DFT results

Ba₂AlMoO₆ (C2/m)
functional: r2SCAN+U
energy separation to the next valence band of the same spin: 0.00 eV